## Ni3RhSi4 (Pm)
r2SCAN results
single-crystal elastic constant C44: 124 GPa
single-crystal elastic constant C55: 137 GPa
single-crystal elastic constant C66: 129 GPa
single-crystal elastic constant C15: -3.4 GPa
single-crystal elastic constant C25: -3.4 GPa
single-crystal elastic constant C35: -1.5 GPa

## Fr2YbBr4 (I4/mmm)
r²SCAN+rVV10 results
single-crystal elastic constant C11: 43.7 GPa
single-crystal elastic constant C12: 5.9 GPa
single-crystal elastic constant C13: 8.0 GPa
single-crystal elastic constant C33: 37.2 GPa
single-crystal elastic constant C44: 2.4 GPa
single-crystal elastic constant C66: 8.0 GPa

## Mg2Ir3P (R-3m)
r2SCAN results
single-crystal elastic constant C11: 348 GPa
single-crystal elastic constant C12: 136 GPa
single-crystal elastic constant C13: 113 GPa
single-crystal elastic constant C33: 364 GPa
single-crystal elastic constant C44: 61.0 GPa
single-crystal elastic constant C14: 10.8 GPa

## Ag6Zn6In (Immm)
r2SCAN results
single-crystal elastic constant C44: 21.1 GPa
single-crystal elastic constant C55: 20.4 GPa
single-crystal elastic constant C66: 39.2 GPa

## kappa-Hf9Mo4Si
r2SCAN results
single-crystal elastic constant C11: 207 GPa
single-crystal elastic constant C12: 97.0 GPa
single-crystal elastic constant C13: 113 GPa
single-crystal elastic constant C33: 252 GPa
single-crystal elastic constant C44: 74.2 GPa

## SrZnSnSe4 (Ama2)
r²SCAN+rVV10 results
single-crystal elastic constant C11: 55.4 GPa
single-crystal elastic constant C12: 21.1 GPa
single-crystal elastic constant C13: 23.0 GPa
single-crystal elastic constant C22: 65.2 GPa
single-crystal elastic constant C23: 20.9 GPa
single-crystal elastic constant C33: 84.7 GPa

## Sr2Rh4GaGe3 (P-4m2)
r2SCAN results
single-crystal elastic constant C11: 170 GPa
single-crystal elastic constant C12: 84.2 GPa
single-crystal elastic constant C13: 96.2 GPa
single-crystal elastic constant C33: 150 GPa
single-crystal elastic constant C44: 48.9 GPa
single-crystal elastic constant C66: 49.6 GPa

## Sr2CaZn6 (P6/mmm)
r2SCAN results
single-crystal elastic constant C11: 71.8 GPa
single-crystal elastic constant C12: 41.7 GPa
single-crystal elastic constant C13: 30.4 GPa
single-crystal elastic constant C33: 39.9 GPa
single-crystal elastic constant C44: 20.8 GPa